Simulation summary

HSE06 hybrid DFT predicts that P substituting for O (next to 1 Mg and 3 Nb) in Mg3Nb6O11 [P-3m1] (1 in 22) has an energy of substitution of 5.63 eV.
SevenNet-l3i5 (machine-learned potential) predicts that orthorhombic Rh₅Sn [No. 65] has a bulk modulus B0 of 222 GPa.
r2SCAN meta-GGA gives tetragonal YIn₇P₈ [No. 123] (two solute atoms far from each other) (remark: doubtful) a pair interaction energy E_int (negative values indicate attraction) of -0.013 eV.
GGA-PBEsol gives MgZn3O4 [Cmcm] an E_form of -1.74 eV/atom.
r2SCAN meta-GGA gives the trigonal PdNiAuIn₂(11-20) surface [No. 156] (6.6 Å slab) a mean NN distance of 2.610 angstrom, a slab thickness between the outermost nuclei of 4.877 angstrom and a shortest interatomic distance d_min of 2.513 angstrom.
GGA-PBEsol gives the orthorhombic SrCO₃(110) surface [No. 40] (10.7 Å slab) a surface energy σ of 0.30 J/m².
r2SCAN meta-GGA gives Sn incorporated on the Ga sublattice (5-fold site) in rhombohedral Ga₂O₃ [No. 160] (1/14 substitution) (remark: doubtful: two programs disagree under PBEsol) an energy of substitution of 3.26 eV.
r2SCAN+SOC gives the hexagonal Cu₃Sn(11-20) surface [No. 194] (8.2 Å slab) an E_vac − EF of 4.46 eV.
r2SCAN+D3(BJ)-ATM gives Al incorporated on the Zn sublattice (next to 4 Te) in tetragonal Zn₅SSe₂Te₂ [No. 119] (1/15 substitution) an energy of substitution of 1.63 eV.
r2SCAN meta-GGA predicts that monoclinic Sn₄Hg₂Se₃Te₃ [No. 6] has a directionally averaged hole effective mass (harmonic mean) of 1.163 m_e and a median optical transition energy of 2.197 eV.
TASK gives a neutral Al-on-Ta antisite in tetragonal TaIrCoAl [No. 99] (32-atom simulation cell) a density of states within about 0.4 eV of the Fermi energy of 0.559 states/eV per atom.
rev-vdW-DF2 predicts that cubic ScHfIrPd [No. 216] has a density of states within about 0.4 eV of the Fermi energy of 0.677 states/eV per atom.
r2SCAN meta-GGA gives the hexagonal La₆RhSn₂(10-10) surface [No. 189] (7.3 Å slab) a calculated VBM–CBM gap of 0.00 eV.
DFT-LDA predicts that a sheet of MgVI4 [P2/m] (1 layer) has a VBM depth below vacuum of 4.73 eV.
HSE06 hybrid DFT predicts that TmPtP [P-6m2] has a density of states within about 0.4 eV of the Fermi energy of 1.038 states/eV per atom, a spin polarization near EF of -68.35 % and a highest spin moment of any atom of 1.392 μB.
SCAN+rVV10 gives Mn incorporated on the Cu sublattice in tetragonal Co₂CuAl₃ [No. 123] (1/4 substitution) a density of states within about 0.4 eV of the Fermi energy of 0.408 states/eV per atom.